Simulation summary

* Li3As (P63/mmc, no. 194): r2SCAN ε_s 11
* RbC4O2N2H3S (C2/m): r2SCAN ε_s 6
* CeZrF7 (P21): r²SCAN+U and HSE06 ε_s 8
* FeAlF5 (Immm): r²SCAN+U and HSE06 ε_s 6
* AgSb2F11 (I4/mcm): r2SCAN (remark: has imaginary modes) ε_s 6
* β-SrGe(PO4)2: r2SCAN ε_s 11
* ordered Mg0.5Zn0.5WN2 (P-3m1, no. 164): r2SCAN ε_s 22
* BaNiN3 (C2/m, no. 12): r2SCAN ε_s 12
* ordered Cd0.5Zn0.5O (P3m1, no. 156): r2SCAN ε_s 11
* cubic Rb2MnF6: r²SCAN+U and HSE06 ε_s 5
* FeHfF6 (Immm, no. 71): PBEsol+U ε_s 6
* Y2MnO4(AsO4) (I-4m2): r²SCAN+U and HSE06 ε_s 11
* BaMn2As2 (I4/mmm, no. 139): r²SCAN and PBEsol+U ε_s 22
* ZnTaO3F (P-1, no. 2): r2SCAN ε_s 13
* ErSCl (Pmmn): r²SCAN and r²SCAN+rVV10 ε_s 10
* delafossite AgAlO2 (R-3m): r2SCAN ε_s 10